First-principles data

crystal	symmetry	system	theory	electron affinity [eV]
C12H12Br3N2Sb	P-1	(001) surface, ending in Br over HBr, from the bulk band edges	r2SCAN+rVV10	3.14
Rb2CoF4	I4/mmm, no. 139	(001) slab, RbF-terminated, with CoF2 beneath, from the bulk band edges	r2SCAN+U	0.43